Within DFT (PBEsol), MgV2S4O2 [No. 8] (remark: doubtful: the cell and its end members may not have kept one structure) is found to have an energy relative to the composition-weighted average of MgV2O6 and MgV2S6 in their C2/m forms of 61.14 meV per atom.